DFT results

WC-type niobium nitride (space group P-6m2), Y_{Nb}, 1/18 substitution / HSE06 / DOS within ~0.4 eV of EF 0.209 states/eV per atom
IrSi2Y2, (100) slab, film thickness ~13 Å, plane indexed on the ordered lattice, Sc replacing the outermost Y atoms / r2SCAN / calculated band gap 0.00 eV